Calculated properties

Q: What does r²SCAN give for PbFCl-type LaSeF [P4/nmm]?
A: The volume is 20.6 Å³ per atom.

Q: What does PET-OMAD-S (machine-learned potential) give for trigonal In2Au2Sb [P-3m1] (uniaxially strained by -4.5% along [11-20])?
A: The lowest optical phonon at the zone centre (negative if imaginary) is 51.60 cm⁻¹.

Task: estimate the r2SCAN-L result for tetragonal AuNiPd4 [P4/mmm].
Answer: density of states within about 0.2 eV of the Fermi level 0.908 states/eV per atom, spin polarisation near the Fermi level -46.58 % and largest spin moment on one atom 0.996 μB

Q: What does MACE-MPA-0 (machine-learned potential) give for rhombohedral HInO2 [R3m]?
A: The energy of formation is -1.55 eV per atom.